r2SCAN molecular dynamics gives the recoil ejection of GeHCl2 from the surface of clean Ge(100)-p(2×2) buckled-dimer surface after addition of 6.3 HCl per nm² (GeHCl2 group with 1 Ge–Ge back-bond and its Ge at 1.80 Å below the outermost atom, launched as a whole along the outward normal, 1.28 nm² surface cell, T = 0 K) (remark: not checked against measurements) an estimated outward kinetic energy of the ejected GeHCl2 after a recoil of 3.146 eV of 0.02 eV, an estimated outward kinetic energy of the ejected GeHCl2 after a recoil of 3.319 eV of 0.19 eV and an estimated outward kinetic energy of the ejected GeHCl2 after a recoil of 3.535 eV of 0.42 eV.